Computed values

At the RPBE level, nitrogen hopping between interstitial positions in Co (cobalt metal) in Fm$\bar{3}$m, no. 225 (ferromagnetic state, highest-energy saddle for three-dimensional migration, N–Co coordination number 4) shows a ħω of N (softer of two modes perpendicular to the path, fixed host) of 83 meV and a vibrational quantum of N for the higher of two modes orthogonal to the reaction coordinate (rigid host) of 84 meV.
According to optB88-vdW, C40 tantalum disilicide in P6$_{4}$22, no. 181 has a relative change in optimized cell volume vs. vdW-DF2-B86R (rev-vdW-DF2) of 1.3 %.